Computed values

* monoclinic ZrSnSi2O8 (Pm, no. 6): rigid-ion Morse (force field) (remark: without LO-TO splitting) top zone-centre optical mode 1055 1/cm